1. trigonal Li2Mn3SiO6 (space group P31m): r2SCAN+U heat of formation -2.4 eV/atom
2. monoclinic Hg2ZnO3 (space group Pc): PET-MAD, harmonic, on a structure that the potential relaxed and DFT didn't lowest zone-center optical phonon frequency (MLIP, imaginary shown as negative) 9 1/cm, MLIP highest zone-center phonon frequency without the non-analytical correction 632 1/cm, lowest cell-doubling zone-boundary phonon frequency (MLIP, imaginary modes shown as negative) 4 1/cm, largest imaginary phonon frequency from a machine-learning potential (given as negative, 0 if none) 0 1/cm, highest phonon frequency from a machine-learned interatomic potential 632 1/cm, ⟨ωph⟩ (ML potential) 259 1/cm